- formation of SiH2Cl* and Cl* from adsorbed SiH2Cl2 on (010)-oriented ScSi with Sc/Si surface termination (Miller indices for c < a < b): harmonic transition-state theory on rev-vdW-DF2 (remark: this method missed its lab check on barriers; it probably has a faster way to split; no saddle was found on the path) base-10 logarithm of the forward reaction rate constant in s⁻¹ at 200 °C 13.0, base-10 logarithm of the forward reaction rate constant in s⁻¹ at 300 °C 13.1, base-10 logarithm of the forward reaction rate constant in s⁻¹ at 400 °C 13.1, log10 of the reaction probability per incident gas molecule at 300 °C 0.0
- amorphous 3:2:1 indium-gallium-zinc oxide, O atom (bonded to 2 In and 1 Ga; 3.22 Å from the defect) at interstitial H (charge -1; as a hydroxyl; nearest metals In at 2.6 Å, In at 2.7 Å, In at 2.9 Å, In at 2.9 Å and Ga at 3.2 Å): r2SCAN (remark: not checked against measurements; a learned potential made the glass; it may ionize in a larger cell; metals trap two of the electrons, and in HSE06 such forms are almost never as stable as charge +1; without the cell's charged background, about 0.2 eV higher per unit of positive charge; with the core hole its sign may differ) ΔE_B(O 1s, initial state) with respect to the pristine-film O average 0.44 eV, initial-state contribution to the O 1s binding energy shift, referenced to the same atom with no defect present -0.01 eV
- (Zn, Ti)-codoped w-AlN with Zn on 16.7% and Ti on 16.7% of cation sites, (0001) layer biaxially strained by -2%, one Al32Zn8Ti8N48 quasirandom cell, no configurational averaging: LDA (remark: the same calculation in r2SCAN+rVV10 missed its lab check) thickness-extensional coupling factor squared, k_t² 4.0 %
- Al2 Cu1 (space group #140), isolated [001] wire in vacuum, 0.96 nm in diameter,, 24 atoms/cell, cell formula Al16Cu8: r2SCAN fraction of bulk bonds broken in the ideal cut (bond cutoff 3.06 Å) 23 %, fraction of undercoordinated atoms in the ideal bulk-cut structure 75 %
- zinc blende Al0.67Sc0.33N with Ca on 4.17% of the cation sites and O on 4.17% of the anion sites, stress-free, one quasi-random Al30Sc16Ca2N46O2 cell: LDA (remark: not checked against measurements) cell length a 4.525 Å
- amorphous InGaZnO4 with a low mass density of 5.53 g cm⁻³, O atom (bonded to 1 In and 2 Ga; 2.66 Å from the defect) at interstitial H (charge -1; as H on metal; nearest metals In at 1.7 Å, Ga at 2.9 Å, In at 2.9 Å, Ga at 3.4 Å and Ga at 3.5 Å): HSE06 on r2SCAN geometries (remark: such values missed their lab check; a learned potential made the glass; usually not the lowest form at this charge; includes a lasting rearrangement of the glass) electric quadrupole coupling constant C_Q of the O-17 nucleus 3.91 MHz
- methyl-terminated amorphous SiO2 with residual OH (2.8 Si-CH3 and 1.4 OH per nm²), a model of SiOCH, reaction [C5H9O2]* + Ru(EtCp)2 → EtCp* + [C5H9O2]Ru(EtCp) (Ru(EtCp)2 = bis(ethylcyclopentadienyl)ruthenium) at a full inhibitor layer of pivalic acid (bound by tBuCOOH + OH* → C5H9O2* + H2O; 0.7 per nm²), surface cell area 1.45 nm²: optB88-vdW//r2SCAN+rVV10 (remark: not checked against measurements; one patch of a glass that a learned potential made; the slab may have a lower form) reaction energy between isolated reactants and isolated products 2.63 eV
- gaseous SnMeI3, name: triiodo(methyl)tin: ωB97X-D3(BJ) vibrational zero-point energy 1.051 eV, lowest harmonic wavenumber ν̃_min 53 cm-1, highest harmonic vibrational frequency 3191 cm-1
- the reaction Rh(CH3C(O)CHC(CH2)O)* → Rh* + CH3C(O)CHC(CH2)O* on Rh(211): r2SCAN+rVV10//rev-vdW-DF2 (remark: this method puts whole depositions too far uphill; the slab's lower magnetic state isn't used) reaction energy with each species adsorbed separately 0.38 eV
- Ru(0001) with one fcc-bound H atom per top-layer Ru atom, N atom (in C10H31N5Ta, which has no bond to the surface; bonded to 2 C and Ta; N-C 1.44 to 1.45 Å, N-Ta 2.02 Å) of reacted Ta(NMe2)5 (turned into C10H31N5Ta (with H from the slab, with no bond to the surface)), at a coverage of 0.99/nm²: r2SCAN on r2SCAN+rVV10 geometries (remark: other products may be lower) net Bader charge of the nitrogen atom in the ground state -1.24 e
- O_i point defect near the interface of a-HfO2 on a-In3GaZn2O8, 0.4 Å into the amorphous In3GaZn2O8 from interface 1, bonded to 1 Hf + 1 O + 2 Zn at charge 0, bonded to 2 In + 2 Zn at charge -2: HISS (remark: one site in one model; shallow levels aren't counted) most stable defect charge state with the Fermi energy at the amorphous In3GaZn2O8 valence-band edge 0.00 e, stable charge q with the Fermi energy at the amorphous In3GaZn2O8 conduction-band edge -2 e
- Ga1 N1 (space group #186), WZ phase, relaxed [2-1-10] tensile test, constant P = −2 GPa, σ and ε referenced to the hydrostatic state: RPBE (remark: not checked against measurements) ideal tensile strength (first maximum of the true stress) 31.1 GPa, engineering strain corresponding to the ideal tensile strength 25 %
- amorphous 2:1:1 indium-gallium-zinc oxide, O atom (neighbours Zn at 1.89 Å (which has 3 O), Zn at 1.99 Å (4 O), In at 2.16 Å (4 O), In at 2.28 Å (6 O); 2.69 Å from the defect) at an O vacancy (charge 0; the missing O was bonded to 2 In and 2 Zn; nearest metals Zn at 1.6 Å, In at 1.9 Å, In at 2.2 Å, Zn at 2.4 Å and In at 3.5 Å): HSE06 ΔSCF on r2SCAN geometries (remark: not checked against measurements; a learned potential made the glass) ΔBE(O 1s) relative to the O mean in the defect-free film 0.45 eV
- reaction Ti(CH3CH(CH3)O)4* → Ti(CH3CH(CH3)O)3(CH3C(CH3)O)* + H* on Al-terminated γ-TiAl(110): optB88-vdW//rev-vdW-DF2 (remark: this method puts whole depositions too far uphill) reaction energy with each species adsorbed separately 0.25 eV
- SiCl2I2 on the mixed cobalt/silicon-terminated CoSi (100) surface: r2SCAN+rVV10//rev-vdW-DF2 (remark: the same calculation in rev-vdW-DF2 missed its lab check on binding energies; an adsorbed state has a lower form, perhaps behind a barrier; the slab's lower magnetic state isn't used) Gibbs free energy change on adsorption (harmonic) at 200 °C and 10 Pa -0.24 eV, Gibbs free energy change on adsorption (harmonic) at 300 °C and 10 Pa 0.03 eV, Gibbs free energy change on adsorption (harmonic) at 400 °C and 10 Pa 0.29 eV
- freestanding polar orthorhombic (Pmn2_1) HfO2 (110) slab with 5 cation layers, both surfaces with 2 × (2 F in place of one O) per 47 Å² cell each, indexed to a 3.4 Å × 5.1 Å × 3.8 Å cell: r2SCAN+rVV10 (remark: not checked against measurements) film-center polar displacement along the bulk polar direction divided by the bulk polar displacement 95 %, size of the in-plane polar shift between the cation and anion sublattices in the middle of the film 0.299 Å, magnitude of the out-of-plane cation–anion polar displacement at the film center 0.000 Å
- the reaction Ir(CH2CHCHCH2)Cp(g) + 81/8 O2(g) → Ir(s) + 9 CO2(g) + 13/4 H2(g) + 9/4 H2O(g): RPBE//rev-vdW-DF2 (remark: this method missed its lab check, putting depositions too far uphill) E_elec(products) − E_elec(reactants) -41.85 eV, ΔG_rxn (200 °C, each gas at 1 bar) -43.85 eV, ΔG_rxn (300 °C, each gas at 1 bar) -44.21 eV, ΔG_rxn (400 °C, each gas at 1 bar) -44.59 eV
- monoanion [Y(C2H5O7P2)(OH)(H2O)6]⁻ in water solution, dodecahedral, singlet, ligand bound by 1 phosphoryl O, protonated at alcohol O and phosphoryl O; ligand, in any protonation state: 1-hydroxyethane-1,1-diphosphonate: ωB97M-V/SMD//B3LYP-D4 with no outer waters Wiberg bond order from Y to the ligand's phosphoryl O 0.47, WBO(Y–OH) 0.62, lowest Y–O(H2O) WBI 0.23, maximum Y–OH₂ Wiberg bond index 0.31
- amorphous 1:3:2 indium-gallium-zinc oxide, O atom (of a hydroxyl; neighbours Zn at 2.00 Å (which has 4 O), Zn at 2.06 Å (4 O), In at 2.26 Å (5 O); H at 1.000 Å; 1.0 Å from the defect) at interstitial H (charge +1; as a hydroxyl; nearest metals Zn at 2.5 Å, In at 2.5 Å, Ga at 2.5 Å, Zn at 2.6 Å and In at 2.7 Å), broadening = 1 eV, energy calibrated to expt. ZnO peak: r2SCAN with half a core hole (remark: not checked against measurements; a learned potential made the glass) absolute height of the 1st of 2 peaks in the oxygen K-edge absorption spectrum 0.79 Mb, O K-edge absorption cross section at the 2nd of 2 peaks 1.49 Mb
- gas-phase reaction InCp + HF → InF + CpH: transition-state theory on CCSD(T)//PBE0-D3(BJ) (remark: not checked against measurements; the barrier from the reactants' complex may be much higher) log10 of the pseudo-first-order rate constant in s⁻¹ at 100 Pa of co-reactant and 200 °C -0.5, log10 of the pseudo-first-order rate constant in s⁻¹ at 100 Pa of co-reactant and 300 °C 0.2, log10 of the pseudo-first-order rate constant in s⁻¹ at 100 Pa of co-reactant and 400 °C 0.7
- the reaction H2* → 2 H* on Al/Sc-terminated Al3Sc(111) precovered with 13.8 N per nm², 1.16 nm² cell: harmonic transition-state theory on r2SCAN+rVV10//rev-vdW-DF2 (remark: the same calculation in rev-vdW-DF2 missed its lab check on clean surfaces' barriers; the surface itself rearranges; the layer rearranges into a lower form than its reference; counts from the reactant's rearranged layer; the layer is metastable) base-10 logarithm of the forward reaction rate constant in s⁻¹ at 200 °C 4.3, base-10 logarithm of the forward reaction rate constant in s⁻¹ at 300 °C 5.3, base-10 logarithm of the forward reaction rate constant in s⁻¹ at 400 °C 6.0, log10 of the backward rate constant in site⁻¹ s⁻¹ at 300 °C and unit coverages -8.5
- Si(001)/Si4O5N2 interface, Si dangling bond (backed by three Si, a centre of the Pb family) with N in place of the Si near the interface, in the silicon, 0.9 Å away from interface 1: HSE06 (remark: one site in one model; shallow levels aren't counted) most stable charge state over the full Si bandgap 0.00 e
- amorphous Al2O3 with 7.2 OH/nm², inhibitor layer of hexamethyldisilazane (bound by SiMe3(NHSiMe3) + H* → SiC3H9* + SiC3H11N), surface cell area 1.11 nm²: ωB97M-V//r2SCAN+rVV10 (remark: r2SCAN+rVV10 missed its lab check on layers' densities and losses; one patch of a glass that a learned potential made; the slab has a lower form; this layer may not form) reaction energy per additional molecule on increasing the coverage from 0 to 0.9 nm⁻² -0.92 eV, reaction energy per additional molecule on increasing the coverage from 0.9 to 1.8 nm⁻² -0.99 eV, reaction energy per additional molecule on increasing the coverage from 1.8 to 2.7 nm⁻² -0.88 eV, reaction energy per additional molecule on increasing the coverage from 2.7 to 3.6 nm⁻² -0.24 eV
- c-Si, Y_Si defect, 0 charge state, S = 1/2, symmetry close to C1: HSE06 (remark: sensitive to the k-mesh) total spin population on the Si atoms 0.95 electrons, total spin population on the Y atoms 0.05 electrons
- Ce-substituted Pca2₁ HfO2, 6.25% of cation sites, (111) layer biaxially strained by +1%, one Hf30Ce2O64 quasirandom cell, no configurational averaging: r2SCAN (remark: not checked against measurements) theoretical bandgap (counting any defect levels) 2.3 eV
- WSe2 bilayer in the fully eclipsed AA configuration (AbA AbA), +1% equibiaxial strain, bottom-up stacking notation, uppercase anions: r2SCAN+rVV10 (remark: not checked against measurements) relative energy with respect to AbA BcB stacking 71.62 meV per unit cell, vdW gap d_vdW (atomic plane to atomic plane) 3.885 Å
- indium zinc oxide (amorphous, 1 In per 3 Zn), Zn atom (neighbours O at 1.92, 1.95 and 1.99 Å; H at 1.61 Å; nearest metal Zn at 2.50 Å; 1.61 Å from the defect) at an O vacancy holding one H (charge +1; as H on metal; the missing O was bonded to 1 In and 3 Zn; nearest metals Zn at 1.7 Å, In at 2.1 Å, Zn at 2.2 Å, Zn at 2.5 Å and Zn at 3.1 Å): HSE06 on r2SCAN geometries (remark: such values missed their lab check; a learned potential made the glass) ⁶⁷Zn NMR quadrupolar coupling parameter C_Q 14.6 MHz, quadrupole asymmetry parameter η 0.71
- an isolated pair of neutral Al and Ga atoms, lowest electronic state found: scalar-relativistic r2SCAN HOMO eigenvalue at an interatomic distance of 0.5 Å -6.51 eV, HOMO eigenvalue at an interatomic distance of 0.6 Å -6.69 eV, HOMO eigenvalue at an interatomic distance of 0.7 Å -6.61 eV, HOMO eigenvalue at an interatomic distance of 0.8 Å -5.99 eV, HOMO eigenvalue at an interatomic distance of 0.9 Å -5.59 eV, HOMO eigenvalue at an interatomic distance of 1 Å -5.31 eV
- amorphous 4:2:3 indium-gallium-zinc oxide, In atom (bonded to 5 O; to 6 O without the defect; 2.22 Å from the defect) at an O vacancy (charge 0; the missing O was bonded to 3 In; nearest metals In at 1.6 Å, In at 2.0 Å, In at 2.2 Å, Ga at 3.0 Å and Zn at 3.2 Å): r2SCAN (remark: not checked against measurements; a learned potential made the glass; with the core hole its sign may differ) ΔE_B(In 1s, initial state) with respect to the pristine-film In average 0.54 eV, initial-state contribution to the In 1s binding energy shift, referenced to the same atom with no defect present 0.64 eV
- gas-phase silylation WH2Cp2 + SiH4 → WH(SiH3)Cp2 + H2: r2SCAN-D4//ωB97X-D3(BJ) (remark: not checked against measurements) ΔH_rxn at 298 K -18.3 kJ/mol
- elementary step MoO2Br2* + * → MoOBr2* + O* on Mo(321): RPBE//rev-vdW-DF2 (remark: this method puts whole depositions too far uphill; a pose with a barely broken bond is lower) reaction energy with each species adsorbed separately -0.27 eV
- gaseous YCl2(NHMe), name: dichloro(methylamido)yttrium: ωB97X-D3(BJ) Y Hirshfeld charge 0.87 e, Hirshfeld charge per Cl atom -0.33 e, Hirshfeld charge on the methylamido ligand -0.22 e